| compound | space group | system | functional | remark | result |
|---|---|---|---|---|---|
| CrCo3 | P4/mmm | neutral Cr vacancy, 32-atom cell, Co-rich | DFT (r2SCAN) | doubtful | formation enthalpy 0.38 eV |
| Mg2PbS3 | - | (11-20) thin film, ≈8-Å-thick layer with the outermost Pb substituted by Zn, indices in the ordered crystal's lattice basis | hybrid DFT (HSE06) | - | calculated bandgap 2.07 eV |
| MgIn2P2 | P63/mmc | (10-10) surface, 6.8 Å film | DFT (PBEsol) | - | work function 4.88 eV |
| MgScCo4B4 | P4/mmm | neutral vacant scandium site (Va_Sc), 40-atom host supercell | HISS | - | DOS within ~0.4 eV of EF 0.200 states/eV per atom |